AgReO4 (silver rhenium oxide) (I4_1/a), (001) surface, film 5.8 angstroms in thickness / r2SCAN meta-GGA / γ_surf: 0.27 J/m²
TiOBr (Pmmn), sheet, 2-layer slab / r2SCAN+rVV10 / DOS near EF (about ±0.2 eV): 0.514 states/eV per atom
WMo3N4 (P3m1), O substituting for N (site 8 of 8), 12.5% O / DFT-LDA / DOS near EF (about ±0.4 eV): 0.450 states/eV per atom
AlB2N3, sheet / HSE06 hybrid DFT / electron affinity χ: 1.39 eV